Simulation summary

[r2SCAN] YCuSnS3 [Ama2], substitutional Zn on the Cu site, sublattice concentration 1/6: a = 10.31 Å, unit cell dimension b = 12.94 Å, lattice constant c = 4.012 Å, ⟨dNN⟩ (dopant site, 4-fold coordination) = 2.350 Å, ΔV/V (per-atom volumes) = 1.077 %